## In6N2PAs3 (P1), point defect C_As (site 2 of 3), 1 in every 6 substituted
PET-OMat-S (machine-learned potential) results
substitution energy: 3.13 eV

## MgZrNi2Bi2 (Fdd2), point defect Nb_Zr, 1 in every 4 substituted
r2SCAN results
substitution energy: 1.80 eV

## B20 TcSi, point defect Pb_Si, 1 in every 16 substituted
HSE06 results
substitution energy: 3.81 eV

## Hf2VCN2 (P3m1), point defect Ta_Hf (next to 6 N), 1 in every 8 substituted
PBEsol results
remark: doubtful: the cells may differ in a second way, such as a distortion that only some of them made, so their differences needn't come from the stated change
substitution energy: 1.51 eV

## Fe2CoGaC (P2/m), point defect S_C, 1 in every 6 substituted
PBEsol results
substitution energy: 1.15 eV

## Y2Zn5Si (P21/m), Cu substituting for Zn (3-fold site), 1 in 20
r2SCAN+SOC results
remark: doubtful: it includes the strain energy of another functional's geometry
substitution energy: 0.23 eV

## ordered AlAs0.5Sb0.5 (Pm), point defect Zn_Al (site 1 of 6), 1 in every 12 substituted
PBEsol results
substitution energy: 0.61 eV

## Bi4Si3O12 (I-43d), point defect Rh_Si, 1 in every 6 substituted
PBEsol results
substitution energy: 8.95 eV

## Hf3ZrC3N (Cm), O substituting for N (next to 3 Hf and 3 Zr), 1 in 6
HSE06 results
substitution energy: -1.69 eV

## wolframite-type MgWO4, point defect Rh_Mg, 1 in every 4 substituted
PBEsol results
substitution energy: 5.94 eV

## Pd9Ni2Te (P4/mmm), Pt substituting for Pd (site 2 of 4), 1 in 18
PET-OMat-S (machine-learned potential) results
substitution energy: -0.20 eV

## Y2TaPt4Ge3 (C222), point defect In_Ge (5-fold site), 1 in every 9 substituted
r2SCAN results
substitution energy: 0.93 eV

## ScAl2CNO (R-3m), La substituting for Sc (next to 6 C), 1 in 6
HSE06 results
remark: doubtful: it includes the strain energy of another functional's geometry
substitution energy: 3.51 eV

## HfWTi2O8 (P-4m2), Mo substituting for W, 1 in 4
r2SCAN+SOC results
remark: doubtful
substitution energy: -0.54 eV

## β-ZrSi (Cmcm), Sn substituting for Si, 1 in 12
LDA results
remark: doubtful: it includes the strain energy of another functional's geometry
substitution energy: 1.57 eV

## cubic perovskite CsSrF3, point defect S_F, 1 in every 21 substituted
r2SCAN+D4 results
remark: doubtful: it includes the strain energy of another functional's geometry
substitution energy: 5.42 eV

## AgHgSBr (Pmma), point defect P_S, 1 in every 8 substituted
r2SCAN+SOC results
remark: doubtful: it includes the strain energy of another functional's geometry
substitution energy: 1.35 eV

## Mn2ZnGa (P4/mmm), point defect In_Ga, 1 in every 8 substituted
PBEsol results
substitution energy: 1.05 eV

## SrAg6In4 (P3), point defect Tl_In (11-fold site), 1 in every 12 substituted
OFR2 results
remark: doubtful: it includes the strain energy of another functional's geometry
substitution energy: 0.40 eV

## TiRuRhAl (F-43m), point defect Zn_Al, 1 in every 8 substituted
PBEsol results
substitution energy: 1.44 eV

## TiAu2 (I4/mmm), point defect Sc_Ti, 1 in every 9 substituted
r2SCAN+D3(BJ) results
substitution energy: -1.19 eV

## Sr2Pd3ZnSi4 (C222), point defect Ga_Si (site 3 of 3), 1 in every 12 substituted
MACE-MPA-0 (machine-learned potential) results
substitution energy: -0.06 eV

## A15 V3Au (Pm-3n), Al substituting for Au, 1 in 8
HSE06 results
substitution energy: -1.52 eV

## Ti5Ni4P4 (P-1), point defect Co_Ni, 1 in every 8 substituted
PBEsol results
remark: doubtful: it relaxed to a cell whose proportions differ from the given one's by over 8%
substitution energy: 0.10 eV

## Ta3W (P4/mmm), point defect Mo_W, 1 in every 8 substituted
PBEsol results
substitution energy: -0.14 eV

## Ta15W (Pm-3m), point defect Nb_Ta (site 1 of 4), 1 in every 30 substituted
PBEsol results
substitution energy: 0.00 eV

## Zr6RuTe2 (P31m), point defect Br_Te, 1 in every 6 substituted
LDA results
remark: doubtful: it includes the strain energy of another functional's geometry
substitution energy: 0.96 eV

## YCu2Al3 (P6/mmm), Ca substituting for Y, 1 in 6
r2SCAN results
substitution energy: 0.69 eV

## Pd5AgP (P4/mmm), point defect Cd_Ag, 1 in every 4 substituted
PET-MAD-S 1.6 (machine-learned potential) results
substitution energy: -1.20 eV

## In4Ga3Sb7 (I-4m2), Al substituting for Ga (site 2 of 2), 1 in 6
PET-MAD-S 1.6 (machine-learned potential) results
substitution energy: -0.04 eV

## RbK2P (Fm-3m), point defect Bi_P, 1 in every 8 substituted
HSE06 results
substitution energy: -0.69 eV

## Sr2WAgO6 (C2/m), point defect La_Sr, 1 in every 6 substituted
r2SCAN+D3(BJ)-ATM results
substitution energy: -2.82 eV